Calculated properties

r²SCAN with HSE06 band edges predicts that interstitial hydrogen (H_{i}) in zinc gallium aluminum oxide (ZnGaAlO4) in Imma has a zero-phonon line for hole capture in charge state -1 of 3.82 eV, a lattice relaxation energy for hole capture by the -1 charge state of 1.04 eV, an average phonon energy for hole capture in charge state -1 of 71 meV, a lower bound on the electron–phonon coupling strength (Huang–Rhys S) for hole capture at defect charge -1 of 14.7, a classical barrier ΔEb for non-radiative hole capture in the -1 charge state of 1.85 eV and a vertical emission energy for radiative hole capture by the -1 state of 2.78 eV. r²SCAN with HSE06 band edges predicts that interstitial Al in Al7BN8 in Cm has a ZPL (e⁻ capture at q = +3) of 2.99 eV, a lattice relaxation energy for electron capture by the +3 charge state of 1.25 eV, a mean phonon energy ħω for electron capture at q = +3 of 79 meV, a Huang–Rhys factor S (lower bound, electron capture, q = +3) of 15.8, a configuration-coordinate crossing-point barrier for electron capture by the +3 charge state of 0.61 eV and a vertical emission energy for radiative electron capture by the +3 state of 1.74 eV. r²SCAN+rVV10 with HSE06 band edges predicts that P vacancy in In2AsP in I-42d (remark: further charges may be stable) has a zero-phonon line for hole capture in charge state -1 of 0.63 eV, a lattice relaxation energy for hole capture by the -1 charge state of 0.20 eV, an average phonon energy for hole capture in charge state -1 of 15 meV, a lower bound on the electron–phonon coupling strength (Huang–Rhys S) for hole capture at defect charge -1 of 13.6, a classical barrier ΔEb for non-radiative hole capture in the -1 charge state of 0.23 eV and a vertical emission energy for radiative hole capture by the -1 state of 0.43 eV. r²SCAN with HSE06 band edges predicts that nickel on the gallium site (NiGa) in gallium titanium oxide (Ga4TiO8) in C2/m (Wyckoff 4i, at 0.24 0 0.64 in direct coordinates) (remark: further charges may be stable) has a ZPL (e⁻ capture at q = 0) of 2.23 eV, a lattice relaxation energy for electron capture by the 0 charge state of 1.03 eV, a mean phonon energy ħω for electron capture at q = 0 of 72 meV, a Huang–Rhys factor S (lower bound, electron capture, q = 0) of 14.3, a configuration-coordinate crossing-point barrier for electron capture by the 0 charge state of 0.35 eV and a vertical emission energy for radiative electron capture by the 0 state of 1.20 eV. r²SCAN+rVV10 with HSE06 band edges gives a missing magnesium atom (VMg) in magnesium cadmium selenide (Mg2Cd3Se5) in I-4m2 a ZPL (e⁻ capture at q = -1) of 1.01 eV, a lattice relaxation energy for electron capture by the -1 charge state of 0.55 eV, a mean phonon energy ħω for electron capture at q = -1 of 20 meV, a Huang–Rhys factor S (lower bound, electron capture, q = -1) of 27.9, a configuration-coordinate crossing-point barrier for electron capture by the -1 charge state of 0.10 eV and a vertical emission energy for radiative electron capture by the -1 state of 0.46 eV. r²SCAN+rVV10 with HSE06 band edges gives iron on the silicon site (FeSi) in SiSeS in Cmmm (remark: further charges may be stable) a ZPL (e⁻ capture at q = 0) of 1.98 eV, a lattice relaxation energy for electron capture by the 0 charge state of 0.40 eV, a mean phonon energy ħω for electron capture at q = 0 of 36 meV, a Huang–Rhys factor S (lower bound, electron capture, q = 0) of 11.2, a configuration-coordinate crossing-point barrier for electron capture by the 0 charge state of 1.54 eV and a vertical emission energy for radiative electron capture by the 0 state of 1.57 eV. r²SCAN+rVV10 with HSE06 band edges predicts that vanadium on the silicon site in Ba2SiSe4 in P2_1/m has a zero-phonon line for hole capture in charge state -1 of 1.71 eV, a lattice relaxation energy for hole capture by the -1 charge state of 0.48 eV, an average phonon energy for hole capture in charge state -1 of 23 meV, a lower bound on the electron–phonon coupling strength (Huang–Rhys S) for hole capture at defect charge -1 of 20.9, a classical barrier ΔEb for non-radiative hole capture in the -1 charge state of 0.79 eV and a vertical emission energy for radiative hole capture by the -1 state of 1.23 eV. DFT-HSE06 gives aluminum on the germanium site (AlGe) in gamma-Ca2GeO4 (remark: further charges may be stable) a ZPL (e⁻ capture at q = 0) of 4.12 eV, a lattice relaxation energy for electron capture by the 0 charge state of 1.54 eV, a mean phonon energy ħω for electron capture at q = 0 of 58 meV, a Huang–Rhys factor S (lower bound, electron capture, q = 0) of 26.5, a configuration-coordinate crossing-point barrier for electron capture by the 0 charge state of 1.09 eV and a vertical emission energy for radiative electron capture by the 0 state of 2.59 eV.